Simulation summary

Within r²SCAN, volume diffusion of Si in fcc Al (remark: this method missed its lab check) is found to have an energy of substitutional Si above the most favourable Si configuration there of 0.00 eV and an energy of the Si–vacancy complex on Al sites above the most stable Si configuration there of 0.66 eV.